clean monoclinic HfO₂(001) surface, etch step *HfF2 + HF(g) → *HfF2-F + H (on 1 O), where F is shared with Hf (HF splitting its H-F bond; once the site has reacted with 2 HF), in-plane supercell area: 1.06 nm2 by RPBE//r2SCAN+rVV10 (remark: not checked against measurements; the product is barely a minimum; the surface is metastable, as it has a lower form) -> reaction energy (from the separated reactants to the product) 0.06 eV
a-GeSe, reaction Ge-Se + HF → Ge-F + H-Se of one molecule with one Ge-Se bond, for cleavage of one representative 2.4 Å bond between the attacked Ge, bound to 2 Se and 2 Ge, and the leaving Se, bridging 2 Ge at 96° by r2SCAN+rVV10 (remark: this method missed its lab check on reaction energies; a learned potential made the glass; the attacked bond doesn't fully break) -> free energy of reaction (each gas at 1 bar, 25 °C) 0.97 eV, free energy of reaction (each gas at 1 bar, 400 °C) 1.52 eV, free energy of reaction (each gas at 1 bar, 900 °C) 2.21 eV
H interstitial near the interface of pseudomorphic Al₀.₅Ga₀.₅N with GaN(0001), 5.1 Å into the GaN from interface 2, the N face, (000-1), of GaN against Al0.5Ga0.5N, bonded to 1 N at charge +1, bonded to 3 Ga at charge -1, Fermi level at the VBM of GaN, against H2 molecules by DFT (r2SCAN) (remark: one site in one model; not checked against measurements) -> formation energy (charge 0) 2.93 eV, formation energy (charge -1) 4.41 eV
amorphous indium gallium oxide with an atomic In:Ga ratio of 3:1, Ga atom (neighbours O at 1.84, 1.87, 1.91, 2.01 and 2.10 Å; nearest metal In at 3.04 Å; 2.38 Å from the defect) at an O vacancy (charge +2; the missing O was bonded to 3 In and 1 Ga; nearest metals In at 2.1 Å, Ga at 2.4 Å, In at 2.5 Å, In at 2.7 Å and Ga at 3.3 Å) by HSE06 on r2SCAN geometries (remark: such values missed their lab check; a learned potential made the glass) -> quadrupole coupling C_Q of ⁷¹Ga -18.9 MHz, field-gradient asymmetry η 0.56
free-standing ZrO₂ slab (parent phase: non-polar orthorhombic Pbcn, orientation: (100), cation layers: 6), indexing cell 5.0 Å × 5.6 Å × 5.2 Å, HF uptake of 1 per 29 Å² per side by r2SCAN+rVV10 (remark: not checked against measurements; the Pbcn crystal isn't quite a minimum) -> mean bond length of O bound to 4 cations (at the surface) 2.29 Å, mean Bader charge of O bound to 4 cations (at the surface) -1.39 e, mean bond length of OH bound to 2 cations (at the surface) 2.14 Å, mean Bader charge of OH bound to 2 cations (at the surface) -0.65 e
polar orthorhombic HfO₂ (space group 29) with cation-site Ca at 6.25% and compensating O vacancies on 3.12% of the O sublattice, (111) film with ε_xx = ε_yy = 0% in the film plane, one Hf₃₀Ca₂O₆₂ SQS supercell, homogeneous reversal via space group Pbcm, O atoms traversing the cation planes by HSE06 on r2SCAN+rVV10 geometries -> theoretical band gap (at the transition state) 4.92 eV
alpha-Al2O3 in R-3c, C on Al's site next to Cl on O's site, charge +1, spin 1/2, about C1 symmetry, nucleus: Cl with 3 Al at 2.13 to 2.27 Å and 1 C at 2.39 Å, part of the defect, 2.39 Å from the atom with the most spin by r2SCAN on HSE06 geometries (remark: the isotropic part lacks core polarization; in a test radical the isotropic part was over 25% off the all-electron value) -> isotropic ³⁵Cl hyperfine coupling a 65.5 MHz, axial ³⁵Cl hyperfine coupling b (A∥ = a + 2b) 6.14 MHz
perovskite-phase CaTiO₃ with 1 indium and 1 niobium co-substituted for titanium in every 8 formula units, energetically preferred among sampled configurations, mechanically free, P1 structure by DFT (LDA) (remark: not checked against measurements) -> theoretical band gap 2.06 eV
a-InGaZnO₄ (cooling rate 270 K/ps), O atom (neighbours Ga at 1.82 Å (which has 4 O), In at 2.11 Å (5 O), In at 2.12 Å (4 O); 2.46 Å from the defect) at an O vacancy with one H 3.0 Å away (charge 0; as H on metal; the missing O was bonded to 1 In, 1 Ga and 1 Zn; the metals nearest to the vacant site are Zn at 1.7 Å, In at 2.1 Å, Ga at 2.5 Å, Zn at 3.2 Å and Zn at 3.5 Å) by LAK on r2SCAN geometries (remark: not checked against measurements; a learned potential made the glass; this form is never the stable one in HSE06) -> isotropic ¹⁷O hyperfine coupling -39.7 MHz, principal ¹⁷O hyperfine value (smallest in size) -29.4 MHz, principal ¹⁷O hyperfine value (middle in size) -29.6 MHz, principal ¹⁷O hyperfine value (largest in size) -60.1 MHz
reaction Al(N(CH3)2)(CH3)* → Al(N(CH3)2)* + CH3* on Al-terminated D023-ZrAl3(110) by rev-vdW-DF2 -> Al-C distance in the transition state (breaking bond) 2.62 Å, magnitude of the transition state's imaginary frequency (rigid slab) 100 cm-1, net Bader charge on the adsorbate in the transition state -1.06 e, zero-point correction to the forward barrier -0.04 eV
the reaction CH3OH* → CH2OH* + H* on Ir(111) precovered with 7.8 Cl per nm², 1.03 nm² cell by optB88-vdW//rev-vdW-DF2 (remark: the same calculation in rev-vdW-DF2 missed its lab check on clean surfaces' barriers; the layer rearranges into a higher form than its reference, and a lower one may exist; the barrier may be too high, as the path starts above the reactants' lowest state; the search may have missed a lower arrangement of the layer) -> activation barrier from the adsorbed reactant 1.15 eV, reverse activation barrier from the separately adsorbed products 0.60 eV
beta-Si₃N₄, point defect Fe_Si, minimum-energy configuration at every charge state by DD-r2SCAN (remark: the spin is unsure; not checked against measurements) -> relaxation volume (charge 0) 7.8 Å³
hydroxylated (0001) surface of hexagonal La₂O₃ with 10.0 OH groups per nm², C atom (bonded to H and 2 C; one of 5 alike) of intact adsorbed aniline, θ = 0.83 nm⁻² by HSE06 ΔSCF on r2SCAN+rVV10 geometries (remark: its lab check passed, but had no case like this; one of several forms of this termination; the surface is metastable, as it has a lower form; a bond of the surface opens; a little less sure, as it converged slowly) -> core-level C 1s binding energy (from the vacuum level of the adsorbate-free surface, calibrated to one measured line) 289.02 eV
amorphous InGa₃Zn₂O₈ with an amorphous Al₂O₃ overlayer, Ga atom (bonded to 4 O at 1.85 to 1.97 Å; 3.0 Å from the defect's centre; 0.1 Å into the amorphous Al2O3 from the interface) at an O vacancy (charge +2; 1.9 Å into the amorphous Al2O3 from the interface) in a stack by PBEsol ΔSCF on HSE06 geometries (remark: atoms' shifts narrowly missed their lab check; one small model of the interface) -> core-level Ga 2p binding-energy shift (relative to the same atom without the defect) 0.77 eV, initial-state part of the Ga 2p shift (relative to the same atom without the defect) 0.84 eV, final-state (screening) part of the Ga 2p shift (relative to the same atom without the defect) -0.07 eV
WC in P6̄m2, point defect Sb_C, chemical potentials bounded by the elemental phases or spontaneous vacancy formation, competing compounds not considered by PBEsol on r2SCAN geometries (remark: not checked against measurements) -> solution energy (W-rich, Sb from bulk Sb) 8.16 eV, solution energy (C-rich, Sb from bulk Sb) 8.65 eV
pristine TiN(100), one impact of a neutral 25 eV Xe atom, incident along the normal, aimed at a point 0.1 Å from the highest Ti atom, on a line that passes 0.10 Å from Ti 0.2 Å below the top and 0.10 Å from N 2.2 Å below the top, slab at 0 K, at the moment of the greatest force on the projectile by RPBE on r2SCAN geometries (remark: not checked against measurements; one trajectory, not a mean) -> potential energy (relative to the slab at rest and the projectile far away) 10.54 eV
gas-phase ligand exchange Rh(CH2CHCH2)3 + Al(N(CH3)2)3 → Rh(CH2CHCH2)2(N(CH3)2) + Al(CH2CHCH2)(N(CH3)2)2 by PBE0-D3(BJ)//ωB97X-D3(BJ) (remark: not checked against measurements) -> transition-state enthalpy at 298 K (relative to the separated reactants, singlet path, step 1 of 2) 51.5 kJ/mol
lone vanadium atom on a free-standing one-layer 1T-HfSe₂ membrane with one missing Se atom in the top face by rev-vdW-DF2 on r2SCAN+rVV10 geometries (remark: the same calculation in r2SCAN+rVV10 missed its lab check) -> binding energy (at its deepest site, against the free atom, positive if bound) 3.92 eV, energy relative to an adatom on the pristine sheet (at its deepest site) -0.33 eV
Pd₂Si in P6̄2m, osmium diffusion via vacancies, substitutional on the Pd site, paired with a Pd vacancy, chemical potentials limited by the elemental phases or spontaneous vacancy formation, competing compounds neglected by PBEsol on r2SCAN geometries (remark: the same calculation in r2SCAN missed its lab check; diffusion in real samples may be far faster) -> activation energy of diffusion with equilibrium vacancies (Pd-rich) 3.14 eV, activation energy of diffusion with equilibrium vacancies (Si-rich) 1.99 eV
Zn₂SnO₄ in P4₁22, point defect Moᵢ by DFT (r2SCAN) -> distance from the Mo atom to its nearest neighbour, O (charge +6) 1.81 Å, distance from the Mo atom to its nearest neighbour, O (charge +5) 1.91 Å
H-Si(111) surface with each top Si atom singly terminated, etch step (*Si)2SiI2 + I2(g) → (*Si)SiI3 + *SiI (I2 breaking the Si-Si back bond; once the site has reacted with 1 HI), lateral cell size: 1.15 nm² by r2SCAN+rVV10 (remark: its k-points omit Γ, so the gap may be too wide) -> highest occupied level of the slab (before the step, relative to vacuum) -5.36 eV, lowest unoccupied level of the slab (before the step, relative to vacuum) -3.89 eV
rutile TiO2 in P42/mnm, Co on Ti's site, charge +1, spin 1, about C1 symmetry, nucleus: O with 3 Ti at 1.90 to 2.02 Å, 2.83 Å from the atom with the most spin by PBEsol on HSE06 geometries (remark: this charge is never the stable one; the sign means little, as η is near 1) -> quadrupole coupling eQVzz/h of ¹⁷O 1.02 MHz
oxygen interstitial (O_i) in a-In-Ga-Zn-O with In:Ga:Zn = 5:1:3 by HISS (remark: a learned potential made the glass; not checked against measurements; it may sooner change its charge at most sites; a lower hop is often missed) -> standard deviation over sites of the lowest single-hop barrier (charge -2, the spare oxide ion moves on) 0.21 eV, standard deviation over sites of the lowest single-hop barrier (charge 0, the O-O bond passes to another pair of O) 0.28 eV
SiF₂CH₃* decomposition to CH₃* and SiF₂* over the Si-terminated (210) facet of HfSi (lattice parameters ordered b < c < a) by rev-vdW-DF2 (remark: this method missed its lab check) -> activation barrier from the adsorbed reactant 0.99 eV
S diffusion along the Σ9 (114)[11̄0] symmetric tilt grain boundary in bcc Mo by DFT (r2SCAN) (remark: this method missed its lab check) -> activation energy including any defect formation (along [1-10]) 1.32 eV
the transition state of the gas-phase silylation VCl4 + Si2Cl6 → V(SiCl3)Cl3 + SiCl4, doublet path by ωB97X-D3(BJ) -> net spin population on the first reactant's atoms 1.10
Al(111) (clean surface), Ga atom (in C2H6Ga; bonded to 2 C, and to 3 Al of the surface) of the adsorbed product of the step GaMe3 → GaMe2* + Me*, θ = 0.91 nm⁻² by r2SCAN ΔSCF on r2SCAN+rVV10 geometries (remark: its lab check passed, but had no case like this; its calibration, in a metal, may not carry over; the product may have lower forms) -> core-level Ga 2p3/2 binding energy (from the Fermi level, calibrated to one measured line) 1116.27 eV
unmodified copper (110), ordered monolayer of the amine C6H7N (R-NH2 → RNH2*, R = phenyl) by r2SCAN+rVV10 on rev-vdW-DF2 geometries (remark: this kind of calculation missed its lab check) -> packing density with the lowest energy per molecule (out of 3.19, 3.72 and 4.46) 3.19 molecules/nm²
initially bare W(110), after adsorbing 14.2 N per nm², removal of one surface atom as W(g), 0.85 nm² cell by rev-vdW-DF2//r2SCAN+rVV10 (remark: not checked against measurements; a rebuilt layer, which a real surface needn't reach; an upper bound) -> removal energy (at the easiest site found, with any ligands taken from the surface) 9.74 eV
amorphous In-Ga-Zn oxide (In:Ga:Zn = 2:3:1), O atom (bonded to 2 In and 1 Ga; 3.05 Å from the defect) at interstitial H (charge -1; as H on metal; nearest metals In at 1.8 Å, In at 2.1 Å, Ga at 2.7 Å, Ga at 2.8 Å and In at 3.2 Å) by DFT (r2SCAN) (remark: not checked against measurements; a learned potential made the glass; the structure isn't a minimum in HSE06; usually not the lowest form at this charge; includes a lasting rearrangement of the glass; without the cell's charged background, about 0.2 eV higher per unit of positive charge; with the core hole its sign may differ) -> initial-state O 1s binding-energy shift (relative to its element's mean in the defect-free film) 0.06 eV, initial-state O 1s binding-energy shift (relative to the same atom without the defect) -0.03 eV
amorphous indium gallium oxide with an atomic In:Ga ratio of 1:5, O atom (bonded to 2 In and 2 Ga at 1.91 to 2.33 Å), quenched structure 5, no defects by r2SCAN with semicore states (remark: such values missed their lab check; a learned potential made the glass) -> quadrupole coupling C_Q of ¹⁷O 2.75 MHz
near-interfacial Zn_i defect in an a-HfO₂/a-InGaZn₄O₇ stack, 5.9 Å into the amorphous HfO2 from interface 1, bonded to 5 O at charge +2 by hybrid DFT (HSE06) (remark: one site in one model) -> net spin moment (charge state +2) 0.00 μB, length of the Zn atom's shortest bond, to O (charge state +2) 1.926 Å, intrinsic atomic orbital (IAO) charge of the Zn atom (charge state +2) 1.53 e